{"compound": "TiOCl", "system": "free-standing 2D crystal", "method": "BLYP", "work function [eV]": 5.0}
{"compound": "TaSSe", "system": "free-standing 2D crystal, uniaxial ε = +3% along the shortest lattice translation", "method": "DFT (PBEsol)", "remark": "doubtful", "work function [eV]": 5.8}